Computed values

| crystal | system | functional | remark | activation barrier (from the adsorbed state) [eV] | transition-state energy (relative to the separated reactants) [eV] | reverse barrier [eV] |
|---|---|---|---|---|---|---|
| (001)-oriented silicon with a clean 2×1 surface | reaction NH3(g) → NH2* + H* (dissociative adsorption) at facing atoms of two dimer rows (bare Si and bare Si), 2.36 nm² supercell | r²SCAN+rVV10 | this method missed its lab check on barriers; the path was followed in a higher electronic state | 1.24 | -0.42 | 1.81 |